First-principles data

BaPbHf2O6 (I-42m); GGA-PBE; lattice parameter a: 5.873 angstrom; lattice parameter c: 8.384 angstrom; theoretical density: 9.159 g/cm^3; avg. NN distance rNN: 2.228 angstrom; average nearest-neighbor distance around Hf (CN = 6): 2.097 angstrom